First-principles data

r²SCAN+rVV10 run on C30H22Co2N4O10 (space group P-1) finished: ΔH_f = -0.32 eV/atom
r2SCAN run on V4W3 (space group I4/mmm) finished: cell volume per atom = 14.3 Å3/atom
r²SCAN+rVV10 shifted to the HSE06 gap run on ThBr3Cl (space group C2/m) finished: long-wavelength index of refraction = 2.00, electronic contribution to the dielectric constant = 4.02, 589 nm refractive index = 2.06, zero-frequency electronic birefringence Δn(0) = 0.044, birefringence at a wavelength of 589 nm = 0.051, Abbe coefficient = 24
r2SCAN run on Cs3Ag2HP4O14 (space group P-1) finished: splitting between the top valence band and the next same-spin band = 0.01 eV